First-principles data

Al₇Au₃Pr (R3̄c, no. 167) was studied in DFT-r2SCAN, where its resistivity rise at 300 K equals 0.38 % per K, its resistivity at 77 K equals 2.3 μΩ cm, its resistivity of 8nm wire along best of three axes at 300 K equals 34 μΩ cm, its current weighted mean free path at 300 K equals 17 nm, its Drude lifetime at 300 K equals 22 fs and its electronic thermal conductivity by Wiedemann Franz at 300 K equals 44 W/(m K). Within DFT-r2SCAN, ThCr2Si2-type BaRu2As2 (I4/mmm) is found to have a resistivity rise at 300 K of 0.36 % per K, a resistivity at 77 K of 4.9 μΩ cm, a resistivity of 8nm wire along best of three axes at 300 K of 51 μΩ cm, a current weighted mean free path at 300 K of 9.9 nm, a Drude lifetime at 300 K of 19 fs and an electronic thermal conductivity by Wiedemann Franz at 300 K of 26 W/(m K). O₄Sr₂Tc (I4/mmm, no. 139) (at T = 600 K) was studied in DFT-r2SCAN, where its frequency below which heat is carried (50%) equals 84 cm-1 and its frequency below which heat is carried (90%) equals 541 cm-1. N-type conduction in AsBa₂InS₅ (Cmc2₁, no. 36) was studied in HSE06 + spin-orbit coupling, where its highest power factor over relaxation time (300 K) equals 12 ×10¹⁰ W/(m K² s), its highest power factor over relaxation time (600 K) equals 23 ×10¹⁰ W/(m K² s) and its highest power factor over relaxation time (900 K) equals 30 ×10¹⁰ W/(m K² s). Within DFT-r2SCAN, Mg2Ge3O8 (C2/m) (at 600 K) is found to have a cubic forces at classical thermal displacements percent of harmonic of 18, a four phonon percent of heat carrying phonons scattering of 6 and a tunnelling percent of conductivity of 9. Electrons in Zn5Se4S (R3m) was studied in HSE06 + spin-orbit coupling, where its Seebeck coefficient at 900 K (doping 1e+18 per cm³) equals -398 μV/K, its Seebeck coefficient at 900 K (doping 1e+19 per cm³) equals -209 μV/K and its Seebeck coefficient at 900 K (doping 1e+20 per cm³) equals -68 μV/K. shandite-type Pb₂Pd₃S₂ was studied in r2SCAN + spin-orbit coupling (remark: The undoped crystal's own electrons and holes change the coefficient by 10 μV/K or more up to 10²¹ per cm³ at 300 K, up to 10²¹ at 600 K and up to 10²¹ at 900 K, and the second set's often at heavier doping and lower temperature too. Those values, of which some even have their sign reversed, hang on the overlap, and on giving electrons and holes the same relaxation time. r2SCAN can close a real gap), where its undoped conductivity over relaxation time (300 K) equals 61 ×10¹⁸ per Ω m s, its undoped conductivity over relaxation time (600 K) equals 77 ×10¹⁸ per Ω m s and its undoped conductivity over relaxation time (900 K) equals 93 ×10¹⁸ per Ω m s. Bi₂O₂Te (I4/mmm, no. 139) was studied in r2SCAN + spin-orbit coupling (remark: The undoped crystal's own electrons and holes change the coefficient by 10 μV/K or more up to 10²⁰ per cm³ at 300 K, up to 10²⁰ at 600 K and up to 10²⁰ at 900 K, and the second set's often at heavier doping and lower temperature too. Those values, of which some even have their sign reversed, hang on the overlap, and on giving electrons and holes the same relaxation time. r2SCAN can close a real gap. HSE06 gives these bands a gap of 0.05 eV), where its undoped conductivity over relaxation time (a, 300 K) equals 11 ×10¹⁸ per Ω m s, its undoped conductivity over relaxation time (a, 600 K) equals 19 ×10¹⁸ per Ω m s, its undoped conductivity over relaxation time (a, 900 K) equals 29 ×10¹⁸ per Ω m s, its undoped conductivity over relaxation time (c, 300 K) equals 4.1 ×10¹⁸ per Ω m s, its undoped conductivity over relaxation time (c, 600 K) equals 6.6 ×10¹⁸ per Ω m s and its undoped conductivity over relaxation time (c, 900 K) equals 9.0 ×10¹⁸ per Ω m s.